Task: estimate the DFT-r2SCAN result for Ag3Cu3Sn2 in Pmm2.
Answer: density of electronic states g(E) within roughly 0.2 eV on either side of the Fermi level 0.251 states/eV per atom